Compound, Functional, Remark, n-type SBH [eV], p-type SBH [eV]
AlGaN2(10-10)/hafnium interface, r2SCAN with HSE06 band edges, this method failed its lab check, 2.09, 2.09